4H-SiC (P63mc), Cu on Si's site, 4H polytype, hexagonal (h) Si site, charge -2, 1 unpaired electron, no free-carrier scattering, 1e20 defects/cm³ | HSE06 (partly with r²SCAN force constants) + T-matrix and Boltzmann transport (remark: the same calculation in r2SCAN missed its lab check on dopants that give free carriers; the defect's scattering is probably a little low; leaves out scattering by the defect's spin or reorientation; rough, as its electronic state depends on the k-points) | ⟨τ_ph-def⁻¹⟩ at 2 THz 1.1 ns⁻¹ | ⟨τ_ph-def⁻¹⟩ at 3 THz 7.6 ns⁻¹ | ⟨τ_ph-def⁻¹⟩ at 4 THz 74 ns⁻¹ | ⟨τ_ph-def⁻¹⟩ at 6 THz 270 ns⁻¹ | ⟨τ_ph-def⁻¹⟩ at 8 THz 140 ns⁻¹ | ⟨τ_ph-def⁻¹⟩ at 12 THz 110 ns⁻¹